DFT results

When the reaction HexSH → C6H13S* + H* (by S-H scission, with the H going to the surface's N; HexSH = hexanethiol) on bare TiN(100) (1.16 nm² cell, gas at 10 Pa) is calculated with transition-state theory on optB88-vdW//r2SCAN+rVV10 (remark: r2SCAN+rVV10 missed its lab check on sticking probabilities; crowded by its periodic images), the log10 of the rate constant from the adsorbed state in s⁻¹ at 250 °C is 10.6.
When an isolated pair of neutral Rb and Rh atoms (lowest electronic state found, classical scattering by the repulsive part of the potential, by centre-of-mass energy) is calculated with scalar-relativistic LDA (remark: not checked against measurements), the σ_MT(E = 100 eV) is 4.52 Å², the σ_MT(E = 300 eV) is 2.98 Å², the σ_MT(E = 1000 eV) is 1.69 Å² and the σ_MT(E = 3000 eV) is 0.882 Å².
We ran HSE06 on r2SCAN+rVV10 geometries on GaN, layered hexagonal, buckling suppressed by constraint, Lu dopant on 16.7% of cation sites (Ga40Lu8N48 SQS supercell, one configuration, coherent with wurtzite (0001) at -2% biaxial strain) (remark: this method missed its lab check) and found that its calculated bandgap (counting any defect levels) is 3.0 eV.
When NH2NH adsorbed on Ir(111) precovered with 7.8 NH per nm² (1.03 nm² cell) is calculated with rev-vdW-DF2 (remark: the layer rearranges into a higher form than its reference, and a lower one may exist), the d(N_ads–Ir_surf), shortest is 2.10 Å, the intra-adsorbate N–H bond length is 1.03 Å and the d_N–N of the adsorbed species is 1.48 Å.
We ran r2SCAN+rVV10 on a single CO molecule on a pristine freestanding hexagonal SiO2 bilayer (at the top of the permeation barrier) and found that its center-of-mass distance from the midplane of the sheet is 1.88 Å, its angle between the line from the molecule's O to its C and the normal that points away from the sheet is 180 degrees, its charge carried by the molecule according to Bader partitioning is -0.02 e, its shortest distance from the molecule's O to the sheet's O is 2.70 Å, its shortest interatomic distance between the molecule's carbon and the sheet's silicon is 3.09 Å and its O-C bond length in the molecule is 1.133 Å.
When the reaction C4H12NOSi* + H* → C4H13NOSi at a full inhibitor layer of bis(dimethylamino)dimethylsilane (bound by SiMe2(NMe2)2 + H* → SiC4H12N* + C2H7N; 2.3 per nm²) on hydroxylated ZrO2(-111) in the monoclinic phase, with 4.5 bridging OH/nm² (A = 1.33 nm² per cell) is calculated with transition-state theory on rev-vdW-DF2//r2SCAN+rVV10 (remark: r2SCAN+rVV10 missed its lab check on layers' densities and losses), the base-10 logarithm of the per-site net rate in s⁻¹ at 150 °C, assuming no competing reactions is -3.8, the base-10 logarithm of the per-site net rate in s⁻¹ at 250 °C, assuming no competing reactions is 0.9, the base-10 logarithm of the per-site net rate in s⁻¹ at 350 °C, assuming no competing reactions is 4.1 and the base-10 logarithm of the per-site net rate in s⁻¹ at 450 °C, assuming no competing reactions is 6.3.
We ran rev-vdW-DF2 on SiN* dissociation to N* + Si* over Si-terminated NbSi2(10-12) and found that its TS N···Si distance (bond cleavage) is 3.84 Å, its ν_imag of the transition state (magnitude, slab frozen) is 56 1/cm, its net Bader charge of the adsorbate at the transition state is -1.47 e and its zero-point energy correction to the forward activation energy is -0.01 eV.
When polar orthorhombic (Pca21) Hf0.5Zr0.5O2 with Ba on 3.12% of the cation sites and compensating vacancies on 1.56% of the O sites ((001)-oriented film at 0% biaxial strain, single Zr16Hf15BaO63 special quasirandom structure) is calculated with r2SCAN+rVV10, the volume per cation is 33.83 Å³, the average anion off-centring along the polar direction, relative to the fluorite sites is 0.290 Å and the half the trace of the in-plane stress tensor (tensile positive) is 0.1 GPa.